Simulation summary

According to DFT (PBEsol), CdO (space group Fm-3m, #225) has a max. Γ phonon freq. (computed cell) of 431.6 cm-1.
At the SevenNet-l3i5 (machine-learned potential) level, MgMnSe2 (space group P-4m2, #115) (at 0.5 GPa) shows a max. Γ phonon freq. (computed cell) of 257.0 cm-1.
At the r2SCAN meta-GGA level, hexagonal Gd2O3 (space group P-3m1, #164) shows a max. Γ phonon freq. (computed cell) of 582.7 cm-1 and a largest local spin magnetic moment μ_spin of 6.837 μ_B.
At the MACE-MPA-0 (machine-learned potential) level, θ-Al2O3 shows a max. Γ phonon freq. (computed cell) of 795.6 cm-1.
According to DFT (PBEsol), NaTaO3 (space group R3c, #161) has a max. Γ phonon freq. (computed cell) of 938.5 cm-1.
According to SevenNet-0 (machine-learned potential), MoSnO4 (space group Cmmm, #65) has a max. Γ phonon freq. (computed cell) of 740.2 cm-1.
According to PET-OMat-S (machine-learned potential), Ti2RuSeS2 (space group C2, #5) has a max. Γ phonon freq. (computed cell) of 344.0 cm-1.
At the DFT (PBE) level, rhombohedral KNbO3 (space group R3m) shows a max. Γ phonon freq. (computed cell) of 862.2 cm-1.
According to DFT (PBE), MnSe (space group R-3m, #166) (at 4 GPa) has a max. Γ phonon freq. (computed cell) of 179.9 cm-1 and a largest local spin magnetic moment μ_spin of 4.079 μ_B.
At the rigid-ion Morse (force field) level, ZnO (space group R-3m, #166) (on the lattice of NiO) shows a max. Γ phonon freq. (computed cell) of 708.3 cm-1.
At the DFT-LDA level, Cd2HgF6 (space group C2/c) shows a max. Γ phonon freq. (computed cell) of 402.2 cm-1 and a relative energy vs. Immm ordering of 0.088 meV atom⁻¹.
At the MACE-MPA-0 (machine-learned potential) level, Sr2ZrSnO6 (space group P4/mcc, #124) shows a max. Γ phonon freq. (computed cell) of 748.7 cm-1 and a relative energy vs. I4/m ordering of 17.83 meV atom⁻¹.
At the PBE+U level, perovskite KZnF3 (space group Pm-3m) shows a max. Γ phonon freq. (computed cell) of 536.2 cm-1.
At the r2SCAN+rVV10 level, chloromagnesite (MgCl2) shows a max. Γ phonon freq. (computed cell) of 361.8 cm-1.
According to DFT (PBE), SrPbTiSnO6 (space group P4_2/mmc, #131) has a max. Γ phonon freq. (computed cell) of 786.1 cm-1 and a relative energy vs. F-43m ordering of 8.144 meV atom⁻¹.
At the SevenNet-0+D3(BJ) (machine-learned potential) level, BaSrZrTiO6 (space group P4_2/m, #84) shows a max. Γ phonon freq. (computed cell) of 803.6 cm-1 and a relative energy vs. I-4 ordering of -0.666 meV atom⁻¹.
According to DFT (PBE), Sr2HfSnO6 (space group P4/mbm, #127) has a max. Γ phonon freq. (computed cell) of 787.2 cm-1 and a relative energy vs. I4/m ordering of 6.741 meV atom⁻¹.
According to DFT (PBEsol), MgO has a max. Γ phonon freq. (computed cell) of 559.5 cm-1.
According to SevenNet-l3i5 (machine-learned potential), Sr6SnGeO2 (space group Pmma, #51) (Pmma order with 67% unlike pairs) has a max. Γ phonon freq. (computed cell) of 269.2 cm-1 and a relative energy vs. Imm2 ordering of 0.873 meV atom⁻¹.
According to SevenNet-l3i5 (machine-learned potential), Nb2WCN2 (space group Imm2) has a max. Γ phonon freq. (computed cell) of 626.8 cm-1 and a relative energy vs. Amm2 ordering of 2.353 meV atom⁻¹.
At the PET-OMat-S (machine-learned potential) level, AgFeO2 (space group Cmcm) (+1% uniaxial strain along [100]) shows a max. Γ phonon freq. (computed cell) of 629.2 cm-1, an E(ε) − E(0) of 0.659 meV atom⁻¹ and a uniaxial stress (tension positive) of 1.633 GPa.
According to EAM (force field), fcc Co has a max. Γ phonon freq. (computed cell) of 315.6 cm-1.
At the MACE-MPA-0 (machine-learned potential) level, NaBaZrBiO6 (space group P4/nmm, #129) shows a max. Γ phonon freq. (computed cell) of 749.5 cm-1 and a relative energy vs. F-43m ordering of -11.14 meV atom⁻¹.
At the DFT (PBEsol) level, cubic KTaO3 shows a max. Γ phonon freq. (computed cell) of 919.2 cm-1.
According to MACE-MPA-0 (machine-learned potential), LaBiScAlO6 (space group P4/n) has a max. Γ phonon freq. (computed cell) of 694.4 cm-1 and a relative energy vs. I-4 ordering of 7.523 meV atom⁻¹.
At the MACE-MPA-0 (machine-learned potential) level, Zn2ZrTiO6 (space group R-3, #148) (R-3 order with 100% unlike pairs) shows a max. Γ phonon freq. (computed cell) of 708.4 cm-1 and a relative energy vs. R3 ordering of 6.475 meV atom⁻¹.
According to SevenNet-0 (machine-learned potential), BaPbSn2O6 (space group P4_2/mcm, #132) has a max. Γ phonon freq. (computed cell) of 705.5 cm-1 and a relative energy vs. I-42m ordering of 8.442 meV atom⁻¹.
At the EAM (force field) level, Fe (space group I4/mmm, #139) (+0.8% biaxial strain in the (001) plane) (remark: doubtful: it relaxed to a cell whose proportions differ from the given one's by over 8%) shows a max. Γ phonon freq. (computed cell) of 269.8 cm-1, an E(ε) − E(0) of 0.013 meV atom⁻¹ and a half-trace of the in-plane stress tensor (compression negative) of -0.109 GPa.
At the DFT (PBE) level, Zr2N2O (space group I4/mmm, #139) shows a max. Γ phonon freq. (computed cell) of 800.6 cm-1.
According to PET-MAD-S 1.6 (machine-learned potential), LiNbSe3 (space group C2/c) has a max. Γ phonon freq. (computed cell) of 314.3 cm-1 and a relative energy vs. C2/m ordering of 47.66 meV atom⁻¹.
At the GFN1-xTB (tight binding) level, Al4PAs2Sb (space group Amm2, #38) shows a max. Γ phonon freq. (computed cell) of 429.7 cm-1 and a relative energy vs. Pmm2 ordering of 4.204 meV atom⁻¹.
According to r2SCAN meta-GGA, FeSbO4 (space group Cmmm, #65) (+2.4% uniaxial strain along [010], other dimensions held) has a max. Γ phonon freq. (computed cell) of 736.0 cm-1, a largest local spin magnetic moment μ_spin of 3.940 μ_B, an E(ε) − E(0) of 5.442 meV atom⁻¹ and a uniaxial stress (tension positive) of 6.239 GPa.